DFT results

Formula, Space group, Case, Theory, V/N [Å³ per atom]
Nb2Ge, "P-62m, No. 189", -, r²SCAN+SOC, 17.1
YSc2InN, "P4/mmm, No. 123", +0.75% [110] uniaxial strain, r2SCAN meta-GGA, 19.4
Sn2GeSi, "C2, No. 5", -1.2% [100] uniaxial strain, GFN1-xTB (tight binding), 27.3
Mn4BC, "I422, No. 97", -, SevenNet-l3i5 (machine-learned potential), 8.7